DFT results

## NaZrAl4Si in P4/nmm, no spin
r2SCAN+rVV10 results
formation energy: -0.25 eV per atom